Relaxed structures from a DFT study of these cases:
- H2O adsorbed on a full inhibitor layer of butyl(dimethylamino)dimethylsilane (bound by SiMe2(nBu)(NMe2) → SiC8H20N* + ½ H2; 1.3 per nm²) on bare Cu(111)
- the reaction C8H20NSi* + H2O → SiMe2(nBu)(NMe2) + OH* at a full inhibitor layer of butyl(dimethylamino)dimethylsilane (bound by SiMe2(nBu)(NMe2) → SiC8H20N* + ½ H2; 1.3 per nm²) on bare Cu(111)

They can include metastable forms and reference structures, such as a clean host or a free molecule. Learned potentials proposed many of the starting structures, and made any amorphous part.

A slab (C16Cu108H42N2OSi2), relaxed in r2SCAN+rVV10 with the first 54 atoms held:
171
Lattice="13.0813 0 0 -6.5407 11.3288 0 0 0 27.5" pbc="T T F"
Cu 2.907 0 6
Cu 7.267 0 6
Cu 11.628 0 6
Cu 0.727 1.259 6
Cu 5.087 1.259 6
Cu 9.448 1.259 6
Cu -1.454 2.518 6
Cu 2.907 2.518 6
Cu 7.267 2.518 6
Cu 0.727 3.776 6
Cu 5.087 3.776 6
Cu 9.448 3.776 6
Cu -1.454 5.035 6
Cu 2.907 5.035 6
Cu 7.267 5.035 6
Cu -3.634 6.294 6
Cu 0.727 6.294 6
Cu 5.087 6.294 6
Cu -1.454 7.553 6
Cu 2.907 7.553 6
Cu 7.267 7.553 6
Cu -3.634 8.811 6
Cu 0.727 8.811 6
Cu 5.087 8.811 6
Cu -5.814 10.07 6
Cu -1.453 10.07 6
Cu 2.907 10.07 6
Cu 1.454 0 8.055
Cu 5.814 0 8.055
Cu 10.174 0 8.055
Cu -0.727 1.259 8.055
Cu 3.634 1.259 8.055
Cu 7.994 1.259 8.055
Cu 1.454 2.518 8.055
Cu 5.814 2.518 8.055
Cu 10.174 2.518 8.055
Cu -0.727 3.776 8.055
Cu 3.634 3.776 8.055
Cu 7.994 3.776 8.055
Cu -2.907 5.035 8.055
Cu 1.454 5.035 8.055
Cu 5.814 5.035 8.055
Cu -0.727 6.294 8.055
Cu 3.634 6.294 8.055
Cu 7.994 6.294 8.055
Cu -2.907 7.553 8.055
Cu 1.454 7.553 8.055
Cu 5.814 7.553 8.055
Cu -5.087 8.811 8.055
Cu -0.727 8.811 8.055
Cu 3.634 8.811 8.055
Cu -2.907 10.07 8.055
Cu 1.454 10.07 8.055
Cu 5.814 10.07 8.055
Cu 2.179 1.243 10.101
Cu 10.894 1.246 10.081
Cu -0.006 2.508 10.08
Cu 4.366 2.48 10.115
Cu 8.716 2.504 10.075
Cu -2.168 3.794 10.125
Cu 2.177 3.769 10.082
Cu 6.534 3.76 10.074
Cu -0.015 5.029 10.099
Cu 4.352 5.024 10.083
Cu 8.723 5.039 10.129
Cu -2.21 6.279 10.138
Cu 2.155 6.283 10.114
Cu 6.526 6.281 10.087
Cu -0.008 7.537 10.084
Cu 4.357 7.541 10.084
Cu 8.719 7.511 10.122
Cu -2.172 8.795 10.118
Cu 2.184 8.801 10.078
Cu 6.539 8.803 10.079
Cu -4.363 10.067 10.096
Cu -0.008 10.082 10.138
Cu 4.357 10.061 10.083
Cu -2.193 11.317 10.082
Cu 2.144 11.316 10.137
Cu 6.532 11.32 10.088
Cu 6.522 1.222 10.161
Cu 0.711 1.235 12.124
Cu 9.472 1.258 12.104
Cu 2.88 2.528 12.114
Cu 7.263 2.524 12.095
Cu 11.633 2.501 12.104
Cu 0.733 3.732 12.103
Cu 9.439 3.744 12.098
Cu 5.07 3.754 12.102
Cu 2.903 5.019 12.128
Cu 7.217 5.013 12.102
Cu 5.064 6.274 12.132
Cu 2.909 7.533 12.125
Cu 7.212 7.542 12.111
Cu -1.45 7.552 12.136
Cu -3.681 8.779 12.08
Cu 0.759 8.81 12.072
Cu 5.08 8.796 12.118
Cu 2.938 10.042 12.114
Cu -1.48 10.056 12.136
Cu 7.244 10.054 12.126
Cu 5.084 11.314 12.131
Cu 5.045 1.207 12.227
Cu -1.441 5.047 12.227
Cu 0.74 6.266 12.163
Cu -3.666 11.322 12.157
Cu 9.376 6.258 12.349
Cu 7.32 0.007 12.367
C 4.485 0.016 13.891
C -0.873 6.248 13.882
H -1.006 7.345 14.048
H -1.932 10.248 14.06
H 3.471 0.213 14.282
H 0.14 6.061 14.279
H 6.204 3.024 14.459
H 10.494 3.243 14.469
N 7.326 0.055 14.61
H 3.707 2.851 14.633
H -0.082 3.443 14.649
N 9.368 6.207 14.61
H 4.418 7.938 14.609
H 8.195 7.965 14.64
H 9.389 0.48 14.748
H 8.356 4.352 14.741
H 7.306 5.775 14.743
H -3.145 8.25 14.737
H 0.207 9.343 14.732
H 4.959 9.335 14.748
H 1.954 9.617 14.651
H 11.931 1.212 14.753
H 8.344 1.906 14.757
H 4.779 5.08 14.802
H 1.339 1.4 14.895
H 2.293 4.914 14.916
Si 5.713 0.677 15.123
C 8.439 0.881 15.116
C 8.258 5.374 15.109
Si -2.097 5.591 15.121
C -3.952 7.591 15.07
C 1.017 9.997 15.069
C 5.733 2.539 15.328
C -2.116 3.73 15.335
O 4.578 8.62 15.277
C 4.322 3.109 15.511
C -0.703 3.163 15.516
C -0.672 1.644 15.645
C 4.294 4.624 15.678
H 0.756 0.01 15.816
C 0.744 1.101 15.767
C 2.878 5.166 15.809
H 2.868 6.252 15.922
H 8.473 0.882 16.216
H 6.353 2.792 16.199
H 10.348 3.478 16.208
H 8.222 5.363 16.209
H -4.027 7.644 16.164
H 1.087 9.943 16.163
H 3.828 2.642 16.372
H -0.218 3.612 16.392
H 11.803 1.333 16.504
H 4.896 4.912 16.548
H 1.242 1.49 16.659
H 2.368 4.728 16.673
C -1.691 6.324 16.802
H -1.566 7.409 16.766
H -1.356 10.2 16.78
C -1.228 11.284 16.81
H 4.374 0.382 17.172
H -0.749 5.902 17.162
H -2.457 6.099 17.55
H 6.084 0.182 17.552

A slab (C16Cu108H42N2OSi2), relaxed in r2SCAN+rVV10 with the first 54 atoms held:
171
Lattice="13.0813 0 0 -6.5407 11.3288 0 0 0 27.5" pbc="T T F"
Cu 2.907 0 6
Cu 7.267 0 6
Cu 11.628 0 6
Cu 0.727 1.259 6
Cu 5.087 1.259 6
Cu 9.448 1.259 6
Cu -1.454 2.518 6
Cu 2.907 2.518 6
Cu 7.267 2.518 6
Cu 0.727 3.776 6
Cu 5.087 3.776 6
Cu 9.448 3.776 6
Cu -1.454 5.035 6
Cu 2.907 5.035 6
Cu 7.267 5.035 6
Cu -3.634 6.294 6
Cu 0.727 6.294 6
Cu 5.087 6.294 6
Cu -1.454 7.553 6
Cu 2.907 7.553 6
Cu 7.267 7.553 6
Cu -3.634 8.811 6
Cu 0.727 8.811 6
Cu 5.087 8.811 6
Cu -5.814 10.07 6
Cu -1.453 10.07 6
Cu 2.907 10.07 6
Cu 1.454 0 8.055
Cu 5.814 0 8.055
Cu 10.174 0 8.055
Cu -0.727 1.259 8.055
Cu 3.634 1.259 8.055
Cu 7.994 1.259 8.055
Cu 1.454 2.518 8.055
Cu 5.814 2.518 8.055
Cu 10.174 2.518 8.055
Cu -0.727 3.776 8.055
Cu 3.634 3.776 8.055
Cu 7.994 3.776 8.055
Cu -2.907 5.035 8.055
Cu 1.454 5.035 8.055
Cu 5.814 5.035 8.055
Cu -0.727 6.294 8.055
Cu 3.634 6.294 8.055
Cu 7.994 6.294 8.055
Cu -2.907 7.553 8.055
Cu 1.454 7.553 8.055
Cu 5.814 7.553 8.055
Cu -5.087 8.811 8.055
Cu -0.727 8.811 8.055
Cu 3.634 8.811 8.055
Cu -2.907 10.07 8.055
Cu 1.454 10.07 8.055
Cu 5.814 10.07 8.055
Cu 2.178 1.242 10.101
Cu 10.894 1.246 10.081
Cu -0.006 2.508 10.081
Cu 4.365 2.48 10.115
Cu 8.716 2.504 10.075
Cu -2.169 3.794 10.124
Cu 2.176 3.769 10.082
Cu 6.534 3.76 10.074
Cu -0.016 5.029 10.1
Cu 4.351 5.023 10.082
Cu 8.723 5.039 10.13
Cu -2.211 6.279 10.138
Cu 2.156 6.283 10.116
Cu 6.526 6.28 10.087
Cu -0.008 7.536 10.084
Cu 4.356 7.541 10.084
Cu 8.718 7.51 10.123
Cu -2.173 8.795 10.118
Cu 2.183 8.8 10.078
Cu 6.537 8.802 10.08
Cu -4.363 10.067 10.095
Cu -0.009 10.081 10.137
Cu 4.356 10.062 10.083
Cu -2.194 11.317 10.082
Cu 2.143 11.316 10.137
Cu 6.531 11.32 10.088
Cu 6.522 1.222 10.16
Cu 0.71 1.235 12.124
Cu 9.471 1.258 12.103
Cu 2.879 2.527 12.114
Cu 7.263 2.524 12.095
Cu 11.633 2.5 12.104
Cu 0.733 3.731 12.104
Cu 9.439 3.744 12.099
Cu 5.07 3.753 12.1
Cu 2.903 5.018 12.129
Cu 7.217 5.012 12.103
Cu 5.064 6.273 12.125
Cu 2.91 7.534 12.13
Cu 7.21 7.542 12.111
Cu -1.449 7.551 12.135
Cu -3.681 8.779 12.081
Cu 0.758 8.81 12.071
Cu 5.074 8.797 12.119
Cu 2.936 10.042 12.114
Cu -1.48 10.055 12.135
Cu 7.244 10.054 12.123
Cu 5.083 11.312 12.133
Cu 5.044 1.208 12.226
Cu -1.441 5.047 12.225
Cu 0.742 6.264 12.166
Cu -3.667 11.321 12.157
Cu 7.318 0.008 12.365
Cu 9.376 6.258 12.355
C 4.482 0.017 13.89
C -0.864 6.245 13.881
H -0.991 7.343 14.048
H -1.932 10.25 14.059
H 3.468 0.211 14.28
H 0.15 6.051 14.274
H 6.207 3.028 14.466
H 10.492 3.243 14.465
N 7.323 0.064 14.613
H 3.713 2.851 14.632
H -0.085 3.431 14.645
N 9.379 6.218 14.601
H 5.038 7.717 14.634
H 8.218 7.985 14.64
H 1.948 9.629 14.642
H 9.385 0.497 14.744
H 8.342 4.376 14.745
H -3.114 8.255 14.721
H 5.686 9.071 14.724
H 0.206 9.353 14.742
H 11.919 1.204 14.763
H 8.334 1.919 14.754
H 4.808 5.081 14.783
H 7.313 5.818 14.778
H 1.327 1.378 14.901
Si 5.706 0.684 15.123
C 8.434 0.894 15.115
C 8.266 5.399 15.118
Si -2.093 5.591 15.117
C -3.926 7.606 15.059
C 1.016 10.008 15.073
C 5.732 2.543 15.332
C -2.117 3.73 15.331
O 5.475 8.301 15.271
C 4.322 3.123 15.508
C -0.706 3.157 15.514
H 3.257 4.989 15.584
C -0.682 1.639 15.651
C 4.296 4.644 15.652
H 0.739 -0.001 15.837
C 0.732 1.09 15.776
H 8.471 0.899 16.214
H 6.355 2.78 16.203
H 10.345 3.482 16.204
H 8.254 5.386 16.218
H -3.998 7.662 16.153
H 1.093 9.955 16.167
H 3.828 2.668 16.377
H -0.22 3.608 16.388
H 11.792 1.337 16.512
H 1.233 1.485 16.665
C -1.695 6.319 16.803
H -1.556 7.401 16.769
H -1.361 10.204 16.781
C -1.237 11.289 16.81
C 4.922 5.16 16.94
H 5.965 4.849 17.032
H 4.905 6.25 16.978
H 4.362 0.385 17.167
H -0.764 5.883 17.176
H -2.475 6.103 17.539
H 6.071 0.192 17.554
H 4.386 4.778 17.814

A slab (C16Cu108H40N2Si2), relaxed in r2SCAN+rVV10 with the first 54 atoms held:
168
Lattice="13.0813 0 0 -6.5407 11.3288 0 0 0 27.5" pbc="T T F"
Cu 2.907 0 6
Cu 7.267 0 6
Cu 11.628 0 6
Cu 0.727 1.259 6
Cu 5.087 1.259 6
Cu 9.448 1.259 6
Cu -1.454 2.518 6
Cu 2.907 2.518 6
Cu 7.267 2.518 6
Cu 0.727 3.776 6
Cu 5.087 3.776 6
Cu 9.448 3.776 6
Cu -1.454 5.035 6
Cu 2.907 5.035 6
Cu 7.267 5.035 6
Cu -3.634 6.294 6
Cu 0.727 6.294 6
Cu 5.087 6.294 6
Cu -1.454 7.553 6
Cu 2.907 7.553 6
Cu 7.267 7.553 6
Cu -3.634 8.811 6
Cu 0.727 8.811 6
Cu 5.087 8.811 6
Cu -5.814 10.07 6
Cu -1.453 10.07 6
Cu 2.907 10.07 6
Cu 1.454 0 8.055
Cu 5.814 0 8.055
Cu 10.174 0 8.055
Cu -0.727 1.259 8.055
Cu 3.634 1.259 8.055
Cu 7.994 1.259 8.055
Cu 1.454 2.518 8.055
Cu 5.814 2.518 8.055
Cu 10.174 2.518 8.055
Cu -0.727 3.776 8.055
Cu 3.634 3.776 8.055
Cu 7.994 3.776 8.055
Cu -2.907 5.035 8.055
Cu 1.454 5.035 8.055
Cu 5.814 5.035 8.055
Cu -0.727 6.294 8.055
Cu 3.634 6.294 8.055
Cu 7.994 6.294 8.055
Cu -2.907 7.553 8.055
Cu 1.454 7.553 8.055
Cu 5.814 7.553 8.055
Cu -5.087 8.811 8.055
Cu -0.727 8.811 8.055
Cu 3.634 8.811 8.055
Cu -2.907 10.07 8.055
Cu 1.454 10.07 8.055
Cu 5.814 10.07 8.055
Cu 2.179 1.243 10.1
Cu 10.895 1.246 10.08
Cu -0.006 2.508 10.08
Cu 4.366 2.481 10.115
Cu 8.717 2.504 10.074
Cu -2.168 3.794 10.124
Cu 2.177 3.769 10.08
Cu 6.535 3.76 10.073
Cu -0.015 5.03 10.099
Cu 4.352 5.025 10.084
Cu 8.723 5.039 10.127
Cu -2.21 6.279 10.137
Cu 2.156 6.284 10.116
Cu 6.526 6.281 10.086
Cu -0.009 7.537 10.083
Cu 4.358 7.543 10.09
Cu 8.718 7.512 10.12
Cu -2.173 8.797 10.117
Cu 2.183 8.8 10.076
Cu 6.536 8.803 10.084
Cu -4.363 10.067 10.095
Cu -0.009 10.082 10.136
Cu 4.359 10.059 10.088
Cu -2.193 11.318 10.083
Cu 2.145 11.316 10.134
Cu 6.532 11.32 10.089
Cu 6.523 1.223 10.16
Cu 0.712 1.236 12.123
Cu 9.472 1.258 12.102
Cu 2.88 2.527 12.112
Cu 7.264 2.525 12.094
Cu 11.633 2.501 12.104
Cu 0.732 3.732 12.102
Cu 9.44 3.745 12.098
Cu 5.07 3.754 12.101
Cu 2.902 5.018 12.125
Cu 7.218 5.013 12.101
Cu 5.066 6.274 12.133
Cu 2.908 7.536 12.129
Cu 7.214 7.542 12.109
Cu -1.45 7.553 12.135
Cu -3.68 8.779 12.08
Cu 0.758 8.81 12.07
Cu 5.078 8.796 12.141
Cu 2.937 10.042 12.112
Cu -1.479 10.057 12.137
Cu 7.246 10.054 12.124
Cu 5.083 11.314 12.13
Cu 5.045 1.209 12.229
Cu -1.44 5.047 12.228
Cu 0.739 6.266 12.163
Cu -3.665 11.322 12.155
Cu 9.379 6.258 12.343
Cu 7.32 0.008 12.358
C 4.494 0.018 13.897
C -0.869 6.251 13.885
H -1.006 7.348 14.048
H -1.924 10.25 14.061
H 3.479 0.214 14.285
H 0.146 6.068 14.28
H 6.208 3.027 14.469
H 10.505 3.243 14.473
N 7.334 0.062 14.621
H 3.71 2.827 14.64
H -0.072 3.46 14.646
N 9.375 6.204 14.619
H 8.209 7.965 14.631
H 1.955 9.627 14.635
H 9.396 0.499 14.736
H 11.951 1.222 14.734
H 7.316 5.76 14.739
H 0.215 9.353 14.746
H 8.343 1.917 14.761
H 8.372 4.345 14.752
H 4.772 5.062 14.766
H -3.134 8.243 14.751
H 1.36 1.442 14.858
H 2.284 4.854 14.869
Si 5.719 0.68 15.129
C 8.447 0.892 15.117
C 8.267 5.368 15.115
Si -2.089 5.59 15.124
C -3.946 7.586 15.075
C 1.027 10.006 15.075
C 5.737 2.541 15.337
C -2.104 3.73 15.339
C 4.323 3.105 15.513
C -0.688 3.169 15.512
C -0.647 1.649 15.625
C 4.284 4.622 15.647
H 0.795 0.023 15.743
C 0.774 1.115 15.726
C 2.862 5.155 15.751
H 2.841 6.246 15.8
H 8.493 0.893 16.217
H 6.353 2.797 16.21
H 10.364 3.475 16.214
H 8.224 5.36 16.215
H -4.033 7.642 16.168
H 1.108 9.949 16.169
H 3.833 2.649 16.383
H -0.203 3.614 16.39
H 11.838 1.326 16.487
H 4.876 4.932 16.517
H 1.275 1.484 16.626
H 2.352 4.76 16.634
C -1.683 6.323 16.808
H -1.563 7.408 16.772
H -1.343 10.201 16.79
C -1.219 11.286 16.818
H 4.382 0.381 17.18
H -0.739 5.904 17.165
H 6.092 0.189 17.56
H -2.448 6.092 17.555

A slab (C8Cu108H21NOSi), relaxed in r2SCAN+rVV10 with the first 54 atoms held:
140
Lattice="13.0813 0 0 -6.5407 11.3288 0 0 0 27.5" pbc="T T F"
Cu 2.907 0 6
Cu 7.267 0 6
Cu 11.628 0 6
Cu 0.727 1.259 6
Cu 5.087 1.259 6
Cu 9.448 1.259 6
Cu -1.454 2.518 6
Cu 2.907 2.518 6
Cu 7.267 2.518 6
Cu 0.727 3.776 6
Cu 5.087 3.776 6
Cu 9.448 3.776 6
Cu -1.454 5.035 6
Cu 2.907 5.035 6
Cu 7.267 5.035 6
Cu -3.634 6.294 6
Cu 0.727 6.294 6
Cu 5.087 6.294 6
Cu -1.454 7.553 6
Cu 2.907 7.553 6
Cu 7.267 7.553 6
Cu -3.634 8.811 6
Cu 0.727 8.811 6
Cu 5.087 8.811 6
Cu -5.814 10.07 6
Cu -1.453 10.07 6
Cu 2.907 10.07 6
Cu 1.454 0 8.055
Cu 5.814 0 8.055
Cu 10.174 0 8.055
Cu -0.727 1.259 8.055
Cu 3.634 1.259 8.055
Cu 7.994 1.259 8.055
Cu 1.454 2.518 8.055
Cu 5.814 2.518 8.055
Cu 10.174 2.518 8.055
Cu -0.727 3.776 8.055
Cu 3.634 3.776 8.055
Cu 7.994 3.776 8.055
Cu -2.907 5.035 8.055
Cu 1.454 5.035 8.055
Cu 5.814 5.035 8.055
Cu -0.727 6.294 8.055
Cu 3.634 6.294 8.055
Cu 7.994 6.294 8.055
Cu -2.907 7.553 8.055
Cu 1.454 7.553 8.055
Cu 5.814 7.553 8.055
Cu -5.087 8.811 8.055
Cu -0.727 8.811 8.055
Cu 3.634 8.811 8.055
Cu -2.907 10.07 8.055
Cu 1.454 10.07 8.055
Cu 5.814 10.07 8.055
Cu 2.179 1.246 10.097
Cu 10.906 1.258 10.113
Cu -0.011 2.515 10.114
Cu 4.374 2.482 10.11
Cu 8.716 2.501 10.08
Cu 2.16 3.767 10.111
Cu 6.536 3.764 10.082
Cu 10.904 3.765 10.121
Cu -0.016 5.019 10.119
Cu 4.356 5.023 10.081
Cu 8.713 5.026 10.089
Cu -2.187 6.269 10.117
Cu 2.172 6.282 10.089
Cu 6.533 6.282 10.094
Cu -0.016 7.542 10.081
Cu 4.354 7.539 10.093
Cu 8.707 7.542 10.08
Cu -2.188 8.817 10.096
Cu 2.17 8.796 10.084
Cu 6.531 8.8 10.092
Cu -4.362 10.07 10.107
Cu -0.011 10.079 10.148
Cu 4.351 10.055 10.081
Cu -2.191 11.32 10.089
Cu 2.142 11.31 10.126
Cu 6.529 11.316 10.085
Cu 6.527 1.224 10.161
Cu 0.732 1.203 12.102
Cu 9.439 1.244 12.1
Cu 2.905 2.521 12.107
Cu 7.253 2.521 12.105
Cu 5.086 3.76 12.101
Cu 9.39 3.768 12.105
Cu 2.926 5.04 12.122
Cu 7.248 5.031 12.135
Cu 0.738 6.317 12.109
Cu 5.082 6.276 12.131
Cu 9.406 6.292 12.134
Cu 2.911 7.536 12.131
Cu 7.244 7.535 12.135
Cu -1.47 7.563 12.119
Cu -3.678 8.769 12.109
Cu 0.722 8.785 12.106
Cu 5.081 8.784 12.137
Cu 2.922 10.027 12.105
Cu 7.249 10.042 12.133
Cu 5.077 11.277 12.127
Cu 5.052 1.205 12.23
Cu 11.579 2.418 12.193
Cu 0.809 3.77 12.186
Cu -1.515 5.112 12.197
Cu -1.491 10.049 12.151
Cu -3.656 11.315 12.163
Cu 0.769 11.319 12.361
O -0.738 3.763 13.463
C 4.481 0.031 13.902
H -1.989 10.263 14.09
H 3.48 0.282 14.29
H -0.73 3.769 14.425
H 6.329 3.002 14.459
N 7.333 0.009 14.59
H 3.818 2.928 14.601
H 1.897 9.535 14.604
H 9.407 0.372 14.73
H 0.148 9.314 14.712
H 8.408 1.831 14.754
H 2.504 5.063 14.85
H 5.013 5.102 14.775
C 0.98 9.943 15.041
Si 5.739 0.672 15.118
C 8.47 0.799 15.102
C 5.823 2.53 15.315
C 4.437 3.163 15.482
C 4.483 4.678 15.64
C 3.098 5.298 15.741
H 3.148 6.386 15.818
H 1.06 9.884 16.134
H 8.502 0.789 16.201
H 6.441 2.757 16.194
H 3.915 2.723 16.342
H 5.084 4.935 16.52
H 2.556 4.918 16.612
H -1.367 10.224 16.798
C -1.192 11.3 16.816
H 4.441 0.443 17.199
H 6.148 0.175 17.535

A molecule (C8H21NSi), relaxed in r2SCAN+rVV10:
31
C8H21NSi
Si -0.128 1.106 -0.134
C 0.304 1.833 1.535
H 0.197 2.92 1.531
H -0.318 1.435 2.339
H 1.341 1.603 1.787
C 1.167 1.59 -1.393
H 1.13 2.661 -1.605
H 2.165 1.362 -1.012
C 2.374 -3.573 1.007
C 1.061 -2.943 0.564
C 1.139 -1.423 0.456
C -0.172 -0.77 0.01
H 2.678 -3.196 1.986
H 3.177 -3.34 0.303
H 2.298 -4.659 1.078
H 0.264 -3.209 1.266
H 0.76 -3.353 -0.406
H 1.941 -1.16 -0.243
H 1.444 -1.016 1.428
H -0.475 -1.185 -0.96
H -0.973 -1.044 0.71
C -2.097 1.6 -2.008
N -1.654 1.759 -0.638
C -2.771 1.797 0.285
H -2.649 0.66 -2.173
H -1.248 1.617 -2.692
H -2.766 2.422 -2.29
H -2.423 1.955 1.306
H -3.37 0.872 0.268
H -3.445 2.624 0.033
H 1.054 1.055 -2.338
